Calculated properties

formula	symmetry	case	functional	result
AlIn3P4	Amm2, orthorhombic	-2% uniaxial strain along [010]	DFT (PBE)	longest Al–neighbour distance in the first coordination sphere 2.456 Å; strain averaged over the two transverse directions 0.526 %
Ga3AlP2As2	Cm	-0.75% uniaxial strain along [001]	DFT (PBE)	longest Al–neighbour distance in the first coordination sphere 2.471 Å; strain averaged over the two transverse directions 0.169 %
AlGa2In3P6	Cm, monoclinic	+0.75% biaxial strain in the (001) plane	DFT-LDA	longest Al–neighbour distance in the first coordination sphere 2.424 Å; strain along the (001) plane normal -0.725 %
AlB3N4	Imm2	at 2 GPa	PBE+D3(BJ)	longest Al–neighbour distance in the first coordination sphere 1.692 Å; relative volume change -5.488 %
AlAs2Ga2P	Pm, monoclinic	-1% biaxial strain in the (001) plane	DFT (PBEsol)	longest Al–neighbour distance in the first coordination sphere 2.455 Å; strain along the (001) plane normal 0.472 %
Al6AsSb5	Pm, monoclinic	+1.5% uniaxial strain along [100]	DFT (PBEsol)	longest Al–neighbour distance in the first coordination sphere 2.720 Å; strain averaged over the two transverse directions -0.390 %
AlCuLa4O8	C2/m, monoclinic	-2.4% biaxial strain in the (010) plane	DFT (PBEsol)	longest Al–neighbour distance in the first coordination sphere 1.826 Å; strain along the (010) plane normal 2.304 %
Al2AsN	Pmn21, orthorhombic	+2% uniaxial strain along [100]	DFT-LDA	longest Al–neighbour distance in the first coordination sphere 1.992 Å; strain averaged over the two transverse directions -0.556 %
AlAs3Ga3P	Amm2, orthorhombic	+1.6% uniaxial strain along [010]	DFT (PBE)	longest Al–neighbour distance in the first coordination sphere 2.469 Å; strain averaged over the two transverse directions -0.357 %
Al2As5Ga4P	Cm, monoclinic	-1.5% biaxial strain in the (100) plane	DFT (PBEsol)	longest Al–neighbour distance in the first coordination sphere 2.450 Å; strain along the (100) plane normal 0.757 %
AlBMo MAB phase	-	at 5 GPa	r2SCAN meta-GGA	longest Al–neighbour distance in the first coordination sphere 2.290 Å; relative volume change -2.105 %
TiNiAl2	Pmc21	+1% biaxial strain in the (100) plane	DFT (PBEsol)	longest Al–neighbour distance in the first coordination sphere 2.964 Å; strain along the (100) plane normal -0.738 %
GaAl3N4	Pm	-2% uniaxial strain along [100]	DFT (PBE)	longest Al–neighbour distance in the first coordination sphere 1.911 Å; strain averaged over the two transverse directions 0.408 %
MgInAlO4	Imma	-	r2SCAN meta-GGA	longest Al–neighbour distance in the first coordination sphere 1.988 Å
AlGa2O6Sc	Cm, monoclinic	+3% biaxial strain in the (001) plane	DFT-LDA	longest Al–neighbour distance in the first coordination sphere 2.067 Å; strain along the (001) plane normal -1.764 %
NiAlF5	C2/m	-0.8% biaxial strain in the (001) plane	DFT (PBEsol)	longest Al–neighbour distance in the first coordination sphere 1.836 Å; strain along the (001) plane normal 0.168 %
TiTaAl4	Imma	+1.5% uniaxial strain along [010]	DFT (PBEsol)	longest Al–neighbour distance in the first coordination sphere 2.932 Å; strain averaged over the two transverse directions -0.417 %
In2GaAlO6	Cm	-2.4% biaxial strain in the (100) plane	r2SCAN meta-GGA	longest Al–neighbour distance in the first coordination sphere 1.823 Å; strain along the (100) plane normal 2.602 %
AlB7N8	Cmm2, orthorhombic	-	PBE+D3(BJ)	longest Al–neighbour distance in the first coordination sphere 1.703 Å
D0a AlCu3	-	-2% biaxial strain in the (001) plane	r2SCAN meta-GGA	longest Al–neighbour distance in the first coordination sphere 2.612 Å; strain along the (001) plane normal 1.899 %
Al4NbSb4Sc2V	C222, orthorhombic	+0.8% biaxial strain in the (010) plane	DFT (PBEsol)	longest Al–neighbour distance in the first coordination sphere 3.604 Å; strain along the (010) plane normal -0.301 %
AlCu	Pmmn, orthorhombic	-	DFT (PBE)	longest Al–neighbour distance in the first coordination sphere 2.876 Å
AlMo2W	Ama2, orthorhombic	+2.4% uniaxial strain along [001]	r2SCAN meta-GGA	longest Al–neighbour distance in the first coordination sphere 2.834 Å; strain averaged over the two transverse directions -0.657 %
TiCoIrAl	Pmmm	-1% biaxial strain in the (010) plane	DFT (PBE)	longest Al–neighbour distance in the first coordination sphere 2.867 Å; strain along the (010) plane normal 0.933 %